DFT results

r²SCAN+rVV10 predicts that a surface Al atom (bonded to 6 Ni and 3 Al, and to O of the adsorbate; 0.1 Å above the adsorbate-free surface's top heavy atom) beside intact adsorbed COS on bare NiAl(110) surface (1.08 nm⁻² coverage) (remark: at best metastable, as a reacted form is lower) has a smallest bond length d(Al–Ni) of 2.39 Å, a longest Al-Ni bond distance of 2.71 Å, an Al-Al bond length (min) of 2.89 Å, a longest Al-Al bond distance of 2.91 Å and a surface–adsorbate Al–O bond length of 1.86 Å.